1. Si substituting for Co at the coincidence interface of B20 CoSi(001) with O-terminated α-quartz SiO2(0001), substituting for Co 1.8 Å from the interface plane, one antisite atom per 1.54 nm², matched at 8:7 surface cells, rotated by 0°, SiO2 strained by 2.9% and 1.8%: r2SCAN (remark: not checked against measurements; an idealized interface, with no sites tried inside the SiO2; the partner has distorted; the host has moments that may be an artifact; the interface was relaxed in a higher electronic state) energy change on moving the solute from a substitutional site in bulk CoSi to the segregation site -2.85 eV
2. Si substituting for Co at the coincidence interface of B20 CoSi(001) with N-terminated TiN(111), one antisite atom per 1.15 nm², matched at 6:15 surface cells, rotated by 0°, TiN strained by 1.5% and -2.4%: r2SCAN (remark: not checked against measurements; an idealized interface, with no sites tried inside the TiN; may not be fully relaxed; the host has moments that may be an artifact; the interface was relaxed in a higher electronic state) solute binding energy at the most stable site relative to a substitutional site in bulk CoSi, negative if bound -3.05 eV
3. Sb substituting for Si at the coincidence interface of B20 CoSi(001) with Ta-terminated WC-type TaN(0001), substituting for Si 1.5 Å from the interface plane, one solute atom per 1.54 nm², matched at 8:21 surface cells, rotated by 0°, TaN strained by -0.5% and -1.5%: r2SCAN (remark: not checked against measurements; an idealized interface, with no sites tried inside the TaN; the host has moments that may be an artifact; the interface was relaxed in a higher electronic state) energy change on moving the solute from a substitutional site in bulk CoSi to the segregation site -1.09 eV
4. S substituting for Si at the coincidence interface of B20 CoSi(001) with Ru(0001), substituting on the most compressed Si site, one solute atom per 0.96 nm², matched at 5:15 surface cells, rotated by 11.6°, Ru strained by 2.5% and -1.4%: r2SCAN (remark: not checked against measurements; an idealized interface, with no sites tried inside the Ru; the host has moments that may be an artifact; the interface was relaxed in a higher electronic state) energy change on moving the solute from a substitutional site in bulk CoSi to the segregation site -0.31 eV
5. Co substituting for Si at the coincidence interface of B20 CoSi(001) with Ti(0001), area per antisite 1.15 nm², commensurate at 6:15 surface cells, twist angle of 0°, in-plane strains of 3.4% and -0.5% in Ti: r2SCAN (remark: not checked against measurements; an idealized interface, with no sites tried inside the Ti; the partner has distorted; a lower structure may exist; the host has moments that may be an artifact; the interface was relaxed in a higher electronic state) solute binding energy at the most stable site relative to a substitutional site in bulk CoSi, negative if bound -0.73 eV
6. S substituting for Si at the coincidence interface of B20 CoSi(001) with two sheets of graphene, 0.77 nm² per solute atom, 4:15 coincidence of surface unit cells, 15° in-plane rotation, strain in graphene of 0.8% and -3%: RPBE+D4 (remark: not checked against measurements; an idealized interface, with no sites tried inside the graphene; the interface was relaxed in a higher electronic state) solute binding energy at the most stable site relative to a substitutional site in bulk CoSi, negative if bound -2.25 eV